Compound & Symmetry & Case & experiment & Functional & Remark & Result \\
\hline
(111)-oriented NdNiC$_2$ surface & Amm2, #38 & - & - & RPBE & - & adsorption energy of C by RPBE 2.43 eV \\
RbVB$_2$O$_6$ & Pmn2$_1$, #31 & - & - & HSE06 & - & computed band gap 3.92 eV \\
SmFe₂B₂ & Fddd & - & - & r²SCAN & - & volume 12.8 Å³ per atom \\
MgO$_2$ & Pa$\bar{3}$, #205 & compare: mixture & - & PBE against the same mixture & - & energy in PBE above the mixture of its competing phases 117 meV per atom \\
PbAs$_2$O$_6$ & P$\bar{3}$1m, #162 & - & - & DD-r2SCANH with spin-orbit coupling & - & excess of the least direct gap over the band gap by DD-r2SCANH 0.37 eV \\
MgPtBi & F$\bar{4}$3m, #216 & - & - & r²SCAN & - & energy above competing phases 7 meV/atom \\
GaAs, doped with 10^16.4 cm⁻³ Ge, grown at 550 °C with anion share 0.8 and 10^−3.5 bar of hydrogen, annealed at 350 °C & - & - & - & VASP (PBEsol with hybrid band edges) & an upper limit & log10 of the holes per cm³ 0.0000 \\
HgInGaS$_4$ & I$\bar{4}$, #82 & - & HgInGaS4 (hexagonal): band gap 2.3 eV & HSE06 & - & computed band gap 2.38 eV \\
Sb$_3$O$_4$Cl & P2/c, #13 & - & - & r²SCAN & - & net magnetic moment 0.00 μB per atom \\
Gd$_3$O$_4$I & I$\bar{4}$m2, #119 & - & - & r²SCAN & the magnetic order is undecided & largest atomic moment 6.89 μB; magnetisation 0.51 T; lead of parallel spins over the best other order -4 meV per magnetic atom \\
SrCu$_5$ & P6/mmm, #191 & - & - & PBE & - & density 6.90 g/cm³; energy above competing phases -19 meV/atom; cohesive energy 3.28 eV/atom; states at Fermi level 0.48 per eV per atom \\
Na3In2(PO4)3 & C2/c & - & - & r²SCAN & - & formation energy -2.36 eV per atom \\
Hf2Ge3Te & Cmcm & - & - & r2SCAN+rVV10 & - & volume 20.2 Å³ per atom \\
HfOsPt2 & P-3m1 & (0001) surface & - & r²SCAN & - & surface energy 2.02 J/m² \\
thallium tin iodide (TlSnI₃) & #62 & - & - & r2SCAN+rVV10 & - & net magnetic moment 0.00 μB per atom \\
MgZn$_2$F$_6$ & P$\bar{3}$1m, #162 & - & - & r2SCAN+rVV10, averaged at 300 K & - & mean hole mass 3.14 mₑ \\
La$_2$Ru & Pnnm, #58 & - & - & PBE & - & density 6.52 g/cm³; energy above competing phases 8 meV/atom; cohesive energy 5.31 eV/atom; states at Fermi level 0.40 per eV per atom \\
(210)-oriented BaPtAl surface & P2$_1$3, #198 & - & - & r²SCAN & - & work function 2.96 eV \\
C15 LaMg2 & Fd-3m & - & - & r²SCAN & - & formation energy -0.15 eV per atom \\
Mg$_2$Rh$_4$Ge$_2$H & C2/m, #12 & no spin & - & r²SCAN & - & computed band gap 0.00 eV \\
K$_2$CuRhCl$_6$ & C2/m, #12 & - & - & rev-vdW-DF2 & - & volume 24.0 Å³ per atom \\
Cu2IBr & P4/nmm & - & - & r2SCAN+D4 & - & formation energy -0.22 eV per atom \\
(102)-oriented Y$_2$RuIn surface & P4/mmm, #123 & - & - & r2SCAN+rVV10 & perhaps lowered by a distortion & surface energy 1.37 J/m² \\
(110)-oriented Ti$_5$CuSb$_2$ surface & I4/mcm, #140 & - & - & r²SCAN & - & surface energy 1.62 J/m² \\
Ba2Pd2In & Fdd2 & (100) surface & - & r²SCAN & - & surface energy 0.61 J/m² \\
Ge:Ga (N_Ga = 10^20.11 cm⁻³, T$_{growth}$ = 600 °C) & - & - & - & HSE (25% exact exchange in Si, 33% in Ge) defect energies in mass action & an upper limit & log10 of the compensating charge per cm³ 12 \\
defect formed by inserting 2 Cl and 1 H into the 4H polytype of SiC (charge state +2, geometry 772545) & - & - & - & r²SCAN & - & energy from the start -2.18 eV \\
Cs$_2$PbB$_6$O$_{12}$ & R$\bar{3}$, #148 & - & - & r2SCAN+rVV10 & - & energy above competing phases 24 meV/atom \\
Zn$_4$SiTe$_6$ & P2$_1$, #4 & - & - & r2SCAN+rVV10 & - & formation energy -0.39 eV per atom \\
SrAgAs & P6$_3$/mmc, #194 & - & - & r2SCAN+rVV10 & - & density 6.12 g/cm³; energy above competing phases -58 meV/atom; cohesive energy 3.65 eV/atom \\
Th2TlC2Te2 & P21/c & (100) surface, another cut & - & r2SCAN+rVV10 & - & surface energy 0.61 J/m² \\
AuBe$_{71}$ & P$\bar{6}$2m, #189 & - & - & r²SCAN & - & computed band gap 0.00 eV \\